Simulation summary

compound  space group  case  method  remark  result
ordered Ga$_{0.5}$Al$_{0.5}$Sb  P-4m2, #115  Pt$_\text{Al}$, alloy with ordered site occupancies, growth conditions best suited to forming the defect, μ_Pt − μ_Pt(elemental) = -1.91 eV, μ_Al − μ_Al(elemental) = -0.48 eV  r²SCAN+rVV10 with HSE06 band edges  the defect may not keep this charge in a larger cell; not checked against measurements  formation energy with Fermi level at valence band top (charge -3) 5.98 eV
GaAl3P4  P-43m  Bi on Al's site, an ordered alloy, in the growth that favours it most, with chemical potentials relative to the elements of 0 eV for Bi and -1.49 eV for Al  r²SCAN with HSE06 band edges  not checked against measurements  formation energy with Fermi level at valence band top (charge +2) -0.04 eV; formation energy with Fermi level at valence band top (charge +1) 0.63 eV; formation energy with Fermi level at valence band top (charge 0) 1.93 eV; formation energy with Fermi level at valence band top (charge -2) 7.28 eV; formation energy with Fermi level in mid gap 1.78 eV
ferroelectric lithium tantalate  R3c, #161  Fe$_\text{i}$, optimal growth conditions for doping, Fe at 0 eV on a chemical-potential scale where the pure element is 0  r²SCAN with HSE06 band edges  a lower state may be missing; not checked against measurements  formation energy with Fermi level at valence band top (charge +4) -10.11 eV; formation energy with Fermi level at valence band top (charge 0) 3.64 eV; formation energy with Fermi level at valence band top (charge -1) 8.94 eV; formation energy with Fermi level at valence band top (charge -2) 14.04 eV
ordered In$_{0.25}$Al$_{0.75}$P  P-43m, #215  Cu$_\text{In}$, alloy with ordered site occupancies, growth conditions best suited to forming the defect, μ_Cu − μ_Cu(elemental) = -0.08 eV, μ_In − μ_In(elemental) = -0.54 eV  r²SCAN with HSE06 band edges  not checked against measurements  formation energy with Fermi level at valence band top (charge +1) 1.66 eV; formation energy with Fermi level at valence band top (charge 0) 1.86 eV; formation energy with Fermi level at valence band top (charge -1) 2.68 eV; formation energy with Fermi level at valence band top (charge -2) 4.01 eV; formation energy with Fermi level in mid gap 1.48 eV
ordered Ga$_{0.875}$Al$_{0.125}$As  F-43m, #216  Pd$_\text{Al}$, atomically ordered alloy, each species in equilibrium with its pure elemental phase  hybrid DFT (HSE06)  a lower state may be missing; a hybrid suits this metal reservoir poorly; not checked against measurements  formation energy with Fermi level at valence band top (charge -2) 4.14 eV
Aurivillius-phase strontium bismuth tantalate  Cmc2$_1$, #36  Si$_\text{Bi}$, dopant-favourable growth limit, (Δμ_Si, Δμ_Bi) = (-4.79, 0) eV with respect to the elements  r²SCAN with HSE06 band edges  not checked against measurements  formation energy with Fermi level at valence band top (charge +1) -0.57 eV; formation energy with Fermi level in mid gap 1.31 eV
MgZn7Se8  F-43m  Si on Se's site, an ordered alloy, on the 16e site with 4 Zn neighbours at a mean 2.47 Å, in the growth that favours it most, with chemical potentials relative to the elements of 0 eV for Si and -1.7 eV for Se  r²SCAN with HSE06 band edges  not checked against measurements  formation energy with Fermi level at valence band top (charge +3) 1.23 eV; formation energy with Fermi level at valence band top (charge +2) 1.46 eV; formation energy with Fermi level at valence band top (charge +1) 2.13 eV; formation energy with Fermi level at valence band top (charge 0) 2.69 eV; formation energy with Fermi level at valence band top (charge -2) 5.88 eV